With PBE+D4, we obtain for the (001) surface of Na2S (Pnma) (16.6 Å film) an electron affinity of 2.00 eV.
Calculations on a Si(001) slab (17.8 Å slab, dangling bonds saturated with H) with PBE yield an electron affinity of 3.95 eV.
With revPBE+D3(BJ), we obtain for the (010) surface of PbSn3O8 (Cmmm) (10.4 Å film) an electron affinity of 7.04 eV.
Calculations on a NbTaSc2O8(001) slab (Immm) (slab thickness = 10.3 Å) with PBE yield an electron affinity of 4.94 eV.
Calculations on a sheet of CdP2SnS6 (R-3) (2 layers) with r2SCAN yield an electron affinity of 3.87 eV.
Calculations on a CsCl-type CsI(110) slab (Pm-3m) (slab thickness = 13.2 Å) with PBE yield an electron affinity of 1.60 eV. Measurements on CsI (Pm-3m) find an electron affinity of 0.1 eV.
Calculations on the (11-20) surface of InGaSb2 (P3m1) (6.8 Å film) with HSE06+D3(BJ) yield an electron affinity of 4.19 eV.
Calculations on a sheet of TiPt2Te2Se4 with HSE06 (remark: doubtful) yield an electron affinity of 4.17 eV.
With HSEsol, we obtain for an ultrathin sheet of W2S3Se (Pmc21) (1 monolayer) (remark: doubtful) an electron affinity of 3.81 eV.
Calculations on an ultrathin sheet of GaInSe2 (Pm) (2-layer) with HSE06@PBE yield an electron affinity of 4.09 eV.
Calculations on a CdLi4P2(11-20) slab (R-3m) (slab thickness = 6.6 Å) with r2SCAN yield an electron affinity of 3.21 eV.
Calculations on an AlIn2As3(100) slab (I-4m2) (slab thickness = 4.2 Å) with HSE06@PBE yield an electron affinity of 3.38 eV.
With PBEsol, we obtain for the (010) surface of GeSi7 (Cmm2) (4.7 Å film, hydrogen-capped) an electron affinity of 4.08 eV.
Calculations on a (100) film of MgZnF4 (about 13 Å thick ({110} on the underlying tetragonal axes), with H for the outermost F) with PBE yield an electron affinity of 3.93 eV.
With PBE, we obtain for a ullmannite-type PdSbS(001) slab (slab thickness = 12.5 Å) an electron affinity of 4.76 eV.
Calculations on a zinc blende SiGe(110) slab (5.9 Å slab, dangling bonds saturated with H) with HSE06@PBE yield an electron affinity of 2.89 eV.
With r²SCAN+rVV10, we obtain for an ultrathin sheet of WSSe (P-3m1) (4-layer) an electron affinity of 5.01 eV.
Calculations on an ultrathin sheet of alpha-GaTe (1 monolayer) with optB88-vdW yield an electron affinity of 3.36 eV.
With PBE, we obtain for a ferroelectric TaLiO3(11-20) slab (R3c) (slab thickness = 10.4 Å) an electron affinity of 3.19 eV.
With PBEsol, we obtain for a GeSiO4(010) slab (Cmmm) (slab thickness = 12.3 Å) an electron affinity of 5.49 eV.
Calculations on the (11-20) surface of In3GaAlSb5 (R3m) (9.0 Å film) with HSE06 yield an electron affinity of 3.69 eV.
With PBE+D3, we obtain for a barite-type KO4Cl(001) slab (slab thickness = 7.4 Å) an electron affinity of 1.95 eV.
Calculations on an ultrathin sheet of BiSbTe3 (R3m) (1 monolayer) with r²SCAN+rVV10 (remark: doubtful) yield an electron affinity of 4.31 eV.
Calculations on the (001) surface of cassiterite (SnO2) (slab thickness = 4.8 Å) with HSE06@PBE yield an electron affinity of 5.61 eV. When SnO2 (rutile, P42/mnm) is measured, the electron affinity is 4.5 eV (approximate, from conduction band minimum versus vacuum).